Task: estimate the r2SCAN result for Ba₁₂Au₆Bi (Im3̄).
Answer: E_form -0.65 eV/atom